DFT results

crystal; symmetry; case; functional; remark; formation energy [eV]
ordered TaBr₂.₅Cl₁.₅; Cm; neutral Br vacancy (site 2 of 3), 30-atom cell, from the pure elements; r²SCAN+D3(BJ); doubtful: it includes the strain energy of another functional's geometry; 2.4
MoWS₂Se₂; Cm; neutral W vacancy, 36-atom cell, from the pure elements; SevenNet-0+D3(BJ) (machine-learned potential); -; 3.7
B₂TaNbO₈; I4̄m2; neutral Ta-on-B antisite (site 2 of 2), 48-atom cell, from the pure elements; PBE; -; 6.1
ordered Cd₀.₂₅Zn₀.₇₅S; P4̄3m; neutral Cd-on-Zn antisite, 32-atom cell, from the pure elements; PET-OMAD-S (machine-learned potential); -; 0.4
GaAlP2; Cm; neutral Ga vacancy (site 2 of 2), 32-atom cell, from the pure elements; LDA; -; 4.4
Mo₅WTaP₇; P3m1; neutral Mo vacancy (site 4 of 5), 42-atom cell, from the pure elements; r2SCAN; doubtful: it includes the strain energy of another functional's geometry; 2.5
Cu₂LiRbTe₂; P3̄m1; neutral Cu vacancy, 24-atom cell, from the pure elements; PET-OMat-S+D3(BJ) (machine-learned potential); -; -0.2
Ni₃PSn₂Cl; R3m; neutral Sn vacancy (7-fold site), 28-atom cell, from the pure elements; PBE; -; 1.4